{"compound": "BaSrAsI", "space_group": "No. 160", "method": "r²SCAN+rVV10", "incompressibility [GPa]": 29}